First-principles data

Task: estimate the HSE06 result for a sheet of SbVC2 (remark: doubtful).
Answer: IP 6.27 eV

Q: What does HSE06 give for a sheet of TiBr2?
A: The IP is 4.89 eV.

Task: estimate the HSE06 result for a 2D form of MoS3 (molybdenum trisulfide) (uniaxial strain of -0.75% parallel to the shortest primitive vector) (remark: doubtful: the cells may differ in a second way, such as a distortion that only some of them made, so their differences needn't come from the stated change).
Answer: IP 7.17 eV

Q: What does HSE06@PBE give for a 2D form of SnTe2Zn (remark: doubtful)?
A: The IP is 6.07 eV.

Q: What does PW91 give for a 2D form of GeSe (germanium selenide)?
A: The IP is 4.59 eV.

Task: estimate the PBE result for a 2D form of GeS (germanium monosulfide) (remark: doubtful: it relaxed to a cell whose proportions differ from the given one's by over 8%).
Answer: IP 5.04 eV

Task: estimate the PBEsol result for a 2D form of GaInSSe (remark: doubtful).
Answer: IP 5.75 eV

Q: What does r2SCAN+rVV10 give for a 2D form of GeSc2Se4 (in-plane strain: +1.5%, biaxial) (remark: doubtful)?
A: The IP is 5.14 eV.

Task: estimate the LDA result for a 2D form of InS (indium monosulfide).
Answer: IP 6.54 eV

Task: estimate the r2SCAN result for a 2D form of Al2SeTe (remark: doubtful).
Answer: IP 5.59 eV

Q: What does LDA give for a sheet of InSbSTe2 (on the lattice of BiSbSTe2) (remark: doubtful)?
A: The IP is 5.76 eV.

Q: What does WC give for a 2D form of AuBr (gold(I) bromide) (uniaxially strained in-plane by +6%, normal to a shortest lattice vector, remaining dimensions unchanged)?
A: The IP is 5.25 eV.

Task: estimate the PBE result for a 2D form of BiSbSeTe2 (in-plane strain: +1%, biaxial).
Answer: IP 5.25 eV

Task: estimate the HSE06 result for a 2D form of KF (potassium fluoride).
Answer: IP 7.48 eV

Task: estimate the PBE0@PBE result for a 2D form of PtS3SeSn (uniaxial strain of +6% parallel to the shortest primitive vector) (remark: doubtful).
Answer: IP 7.32 eV

Task: estimate the HSEsol result for a sheet of In2SeS (remark: doubtful).
Answer: IP 6.64 eV